Calculations on monoclinic CdZn₃O₂S₂ (C2, No. 5) (under biaxial strain of +3% in the (001) plane) with HSE06 yield a theoretical energy band gap of 2.02 eV.

With HLE16, we obtain for NbV3O10 (P1) (remark: doubtful) a directionally averaged hole effective mass (harmonic mean) of 7.549 m₀.

Calculations on BaAl2SnO6 (P-3m1) with rVV10 (remark: without LO-TO splitting) yield a highest-frequency Γ mode without LO–TO splitting of 933 1/cm.

With PBEsol, we obtain for cubic TaAlSrBaO₆ (F-43m, No. 216) a formation energy of -3.17 eV/atom.